Formula  Symmetry  Theory  Remark  Highest zone-center phonon frequency [cm-1]
LaInSi2  P-3m1  PBEsol  without LO-TO splitting  311